crystal; symmetry; case; functional; enthalpy of formation [eV per atom]; observed
Ga2BP3N8; R3, No. 146; -; r2SCAN meta-GGA; -0.6; -
scandium titanium boride (ScTiB4); Pmma, No. 51; -; DFT (PBEsol); -1.0; -
calcium indium oxide (Ca3In4O8); I4/mmm, No. 139; -; r2SCAN meta-GGA; -2.0; -
ZnInGaGeAs4; I-4; -; HSE06 hybrid DFT; -0.3; -
germania; C2/c, No. 15; -; B3LYP; -1.7; GeO2 (phase not stated): formation enthalpy = -580 kJ/mol (298 K)
ZnNi4O5; R-3m; -; r2SCAN+U; -1.3; -
Sn2InAuZn2Te8; P222, No. 16; -; r2SCAN+rVV10; -0.3; -
magnesium boride (MgB); P63/mmc, No. 194; no spin; r2SCAN meta-GGA; 0.2; -
Au3BS3; P-1, No. 2; -; r2SCAN+rVV10; -0.1; -
BONH2; Pna21, No. 33; -; r2SCAN meta-GGA; -1.2; -
cadmium gold tin sulfide (CdAu2SnS4); C2/m, No. 12; -; r2SCAN meta-GGA; -0.4; -
Fe8Co7Cu; Pm-3m; -; r2SCAN meta-GGA; -0.2; -
V2GaLaSr2O9; C2, No. 5; -; r2SCANh; -3.0; -
rubidium copper magnesium fluoride (Rb4Cu3MgF12); Im-3, No. 204; -; r2SCAN meta-GGA; -2.7; -
Na-Au-Tl compound NaAu2Tl; Cmcm, No. 63; -; r2SCAN meta-GGA; -0.2; -
Y2MnTe7; Cmcm; -; r2SCAN+rVV10; -1.0; -